Simulation summary

crystal	symmetry	case	method	remark	result
AgSbTeO$_6$	P$\bar{3}$1c	-	DFT-r2SCAN	-	hole Fröhlich coupling constant 3.99; hole polaron binding energy 208 meV
quadruple perovskite Fe4Cu3PrO12	-	calculated at 600 K	r2SCAN+U	-	wavenumber below which vibrational modes carry 50% of the heat current 66 cm⁻¹; wavenumber below which vibrational modes carry 90% of the heat current 206 cm⁻¹
layered Li2MnO3	C2/m	-	r2SCAN+SOC	-	Mn orbital moment for magnetization along the b axis -0.013 μ_B; Mn orbital magnetic moment (spin quantization axis along [1 0 −0.02]) -0.013 μ_B
BiSb$_3$Te$_6$	Cm	Te$_\text{Sb}$, Wyckoff position 2a (0.5, 0, 0.5)	DFT-HSE06	-	(+/0) charge transition level above the VBM 0.36 eV; (+/0) charge transition level below the CBM 0.15 eV; (0/-) charge transition level above the VBM 0.38 eV; (0/-) charge transition level below the CBM 0.14 eV
Sr$_2$Ir$_3$AuSn$_4$	P$\bar{4}$m2	-	DFT-r2SCAN	-	gold electric field gradient (V$_{zz}$) 14.1 ×10²¹ V/m²; Au-site field-gradient asymmetry parameter 0.00
3R-CaGe2	R-3m	-	HSE06+SOC	-	intrinsic a-axis conductivity per unit relaxation time (σ$_a$/τ) at T = 600 K 53 ×10¹⁸ per Ω m s; intrinsic a-axis conductivity per unit relaxation time (σ$_a$/τ) at T = 900 K 54 ×10¹⁸ per Ω m s; σ$_c$/τ (undoped, 300 K) 110 ×10¹⁸ per Ω m s; σ$_c$/τ (undoped, 600 K) 110 ×10¹⁸ per Ω m s; σ$_c$/τ (undoped, 900 K) 110 ×10¹⁸ per Ω m s
RhIrO$_4$	Cmmm	-	DFT-r2SCAN	-	Rh-site field-gradient asymmetry parameter 0.22; iridium electric field gradient (V$_{zz}$) -20.3 ×10²¹ V/m²; Ir-site field-gradient asymmetry parameter 0.75; magnitude of the Ir quadrupole coupling constant 402 MHz; position of the highest-frequency peak in the iridium NQR spectrum 219 MHz
Ba3SiO5	I4/mcm	V on Si's site	r2SCAN with HSE06 band edges	-	0–0 transition energy for hole capture starting from charge state 0 2.95 eV; lattice relaxation energy for hole capture by the 0 charge state 1.18 eV; average vibrational quantum for hole capture by a center of charge 0 77 meV; lower limit on the Huang–Rhys factor for hole capture by a center of charge 0 15.4; classical barrier ΔE$_b$ for non-radiative hole capture in the 0 charge state 0.67 eV; luminescence band maximum for radiative capture of a hole by the defect with charge 0 1.77 eV
RbAu$_4$Ga$_4$	I4/m	gold-197 Mössbauer spectra	DFT-r2SCAN	-	Mössbauer quadrupole splitting of gold 3.62 mm/s; gold electric field gradient (V$_{zz}$) 34.1 ×10²¹ V/m²; Au-site field-gradient asymmetry parameter 0.11
GaGeAsSe	P3m1	-	r2SCAN+rVV10 and r2SCAN	-	polaron-renormalized hole effective mass 0.29 m₀
Zr$_2$Ni$_2$IrPtAl$_2$	P$\bar{4}$m2	-	DFT-r2SCAN	-	magnitude of the Ir quadrupole coupling constant 14.1 MHz; position of the highest-frequency peak in the iridium NQR spectrum 7.69 MHz; platinum electric field gradient (V$_{zz}$) -2.88 ×10²¹ V/m²; Pt-site field-gradient asymmetry parameter 0.02; Al-site field-gradient asymmetry parameter 0.06
Au4BiSb	F-43m	-	DFT-r2SCAN	-	gold electric field gradient (V$_{zz}$) -27.9 ×10²¹ V/m²; Au-site field-gradient asymmetry parameter 0.00; magnitude of the Au quadrupole coupling constant 369 MHz; position of the highest-frequency peak in the gold NQR spectrum 185 MHz
AuGaS$_2$	Cc	gold-197 Mössbauer spectra	DFT-r2SCAN	-	Mössbauer quadrupole splitting of gold -4.92 mm/s; gold electric field gradient (V$_{zz}$) -45.8 ×10²¹ V/m²; Au-site field-gradient asymmetry parameter 0.28
Li$_2$HfF$_6$	P$\bar{3}$1m	F$_\text{i}$, at the allowed chemical potentials that minimize its formation energy	r2SCAN with HSE06 band edges	-	E$_f$(q = +2, E$_F$ = E$_{VBM}$) 0.69 eV; E$_f$(q = +1, E$_F$ = E$_{VBM}$) 0.81 eV
hexagonal MoTe$_2$(0001) covered by cubic PbSe(100)	-	-	r2SCAN+rVV10 with HSE06 band edges	this method missed its lab check	CBO (PbSe − MoTe$_2$) -0.41 eV
YBi(PO$_4$)$_2$	I$\bar{4}$m2	Sn$_\text{Bi}$, at the allowed chemical potentials that minimize its formation energy	r2SCAN with HSE06 band edges	further charges may be stable	formation energy ΔE$_f$ with the Fermi level at the center of the bandgap 0.88 eV
FePd$_{15}$Sn$_4$	P4/mmm	-	r2SCAN+SOC	-	m$_L$(Fe) with spins along the a direction 0.059 μ_B
CuGe$_2$P$_3$	Imm2	-	DFT-r2SCAN	-	root-mean-square displacement of Cu along one axis at 0 K 0.045 angstrom; root-mean-square displacement of Ge along one axis at 0 K 0.040 angstrom; root-mean-square displacement of P along one axis at 0 K 0.047 angstrom
CaMg$_3$Au$_4$	P4/mmm	-	DFT-r2SCAN	-	gold electric field gradient (V$_{zz}$) 4.87 ×10²¹ V/m²; Au-site field-gradient asymmetry parameter 0.21
Ba5Pt2Ge	I4/mcm	-	DFT-r2SCAN	-	platinum electric field gradient (V$_{zz}$) -19.4 ×10²¹ V/m²; Pt-site field-gradient asymmetry parameter 0.21; germanium electric field gradient (V$_{zz}$) -0.43 ×10²¹ V/m²; Ge-site field-gradient asymmetry parameter 0.00; magnitude of the Ge quadrupole coupling constant 2.05 MHz; position of the highest-frequency peak in the germanium NQR spectrum 0.342 MHz
Mg3RhAu	Cmcm	-	DFT-r2SCAN	-	gold electric field gradient (V$_{zz}$) -0.76 ×10²¹ V/m²; Au-site field-gradient asymmetry parameter 0.68; magnitude of the Au quadrupole coupling constant 10.0 MHz; position of the highest-frequency peak in the gold NQR spectrum 5.38 MHz
Y$_2$MnNi$_4$Ge$_3$	P$\bar{4}$m2	-	r2SCAN+SOC	-	m$_{orb}$(Mn) for M ∥ c 0.015 μ_B; m$_L$(Mn) with spins along the a direction 0.014 μ_B
BiVO$_2$(SeO$_3$)$_2$	P2$_1$/c	using the r²SCAN-relaxed structure	G0W0@r2SCAN	-	computed E$_{gap}$ 4.01 eV
Y$_2$Ir$_3$Cu	R$\bar{3}$m	-	DFT-r2SCAN	-	iridium electric field gradient (V$_{zz}$) -23.8 ×10²¹ V/m²; Ir-site field-gradient asymmetry parameter 0.71; magnitude of the Ir quadrupole coupling constant 470 MHz; position of the highest-frequency peak in the iridium NQR spectrum 254 MHz